DFT results

| Compound | Symmetry | Case | experiment | Theory | Remark | Result |
|---|---|---|---|---|---|---|
| tetragonal CaLaRh2 | P4/mmm, No. 123 | - | - | r²SCAN+SOC | doubtful | DOS within ~0.2 eV of E_F 0.504 states/eV per atom; mean magnitude of the group velocity on the Fermi surface 4.622 10⁵ m/s |
| hexagonal NaBrF2 | P63/mmc, No. 194 | - | - | LDA | without LO-TO splitting | highest optical phonon frequency at Γ 544 cm⁻¹ |
| orthorhombic titanium dioxide | Pmn21, No. 31 | at the lattice parameters of HfO2 | unstrained TiO2 (phase not stated): band gap 3.2 eV (bulk) | HSE06 | - | calculated bandgap 3.29 eV |
| tetragonal Cs2MgI2Cl2 | I4/mmm, No. 139 | -2.25% [100] uniaxial strain, lateral dimensions fixed | - | PBEsol | - | low-frequency dielectric constant 7.8 |
| trigonal Pb3HgS2Te2 | P3m1, No. 156 | - | - | optB88-vdW | doubtful: it includes the strain energy of another functional's geometry | ΔH_f -0.29 eV atom⁻¹ |
| trigonal Ga2AlP3 | P3m1, No. 156 | biaxial ε_∥ = +2%, (0001) plane | - | CHGNet 0.3.0 (machine-learned potential) | - | strain energy 5.164 meV atom⁻¹; half-trace of the in-plane stress tensor (compression negative) 1.842 GPa |
| monoclinic Na2Pb2S3 | C2/m, No. 12 | +0.75% strain applied along the [001] axis | - | PBEsol | without LO-TO splitting | highest optical phonon frequency at Γ 248 cm⁻¹ |
| tetragonal Ti2Ge | P4/nmm, No. 129 | - | - | PBEsol | - | atomic volume 15.8 Å³ per atom |
| rhombohedral InGa6P5As2 | R3m, No. 160 | -1.5% strain applied along the [11-20] axis | - | PBEsol | without LO-TO splitting | highest optical phonon frequency at Γ 376 cm⁻¹ |
| rhombohedral SrCaTe2 | R-3m, No. 166 | - | - | PET-MAD-S 1.6+D3(BJ) (machine-learned potential) | - | atomic volume 34.3 Å³ per atom |
| hexagonal SrMgAl4 | P6/mmm, No. 191 | - | - | HSE06 | - | ΔH_f -0.15 eV atom⁻¹ |
| CaAg5 | F-43m | - | - | vdW-DF | - | ΔH_f -0.20 eV atom⁻¹ |